Within PBEsol, a neutral Pt vacancy (site 4 of 4) in Pt9Zn2Sn in P4/mmm (24-atom cell) is found to have a DOS within ~0.4 eV of E_F of 0.678 states/eV per atom.
Sc2CoRuC4 in #115 was studied in HISS, where its DOS within ~0.4 eV of E_F equals 0.337 states/eV per atom and its excess enthalpy over a mechanical mixture of P4/nmm ScRuC2 and P4/nmm ScCoC2 equals -12.80 meV atom⁻¹.
Within GAM, the (110) PdAgZnIn surface in #216 (t_film = 6.8 Å) is found to have a workfunction of 4.25 eV.
Within r2SCAN+rVV10+SOC, the (010) Ga4AlP4Sb surface in #8 (t_film = 7.9 Å) (remark: doubtful: it includes the strain energy of another functional's geometry) is found to have a specific surface energy of 0.91 J/m2.
Within PBEsol, the (110) NiBiO4 surface in #109 (t_film = 7.1 Å) is found to have a magnetic moment of 0.06 μ_B/atom.
Within HSE06, the neutral point defect N_i in YAg2Si2 in #139 (simulation box of 25 atoms) is found to have a DOS within ~0.4 eV of E_F of 0.189 states/eV per atom.
Sc3Te2Se2 in #12 was studied in r2SCAN+SOC (remark: doubtful: it includes the strain energy of another functional's geometry), where its ΔH_f equals -1.70 eV per atom.
Within HSE12, Mo2SiGe3 in #8 is found to have a theoretical band gap of 0.00 eV.
Within HISS, Rb3FeO3 in #12 is found to have a theoretical max. energy gap near E_F of 4.275 eV, a theoretical HOMO-LUMO gap of 4.275 eV and a max. atomic spin moment m_s of 3.927 Bohr magnetons.
Within HSE06, the (001) YZr2N3 surface in #139 (t_film = 7.0 Å) (remark: doubtful: it includes the strain energy of another functional's geometry) is found to have a specific surface energy of 1.75 J/m2.
Within HSE06, the (010) surface of Ca2AuGe2 in C2/m (4.4 Å film) is found to have a workfunction of 3.01 eV.
The (001) surface of MoInO4 in P21/c (3.6 Å film) was studied in PBEsol, where its magnetic moment equals 0.17 μ_B/atom.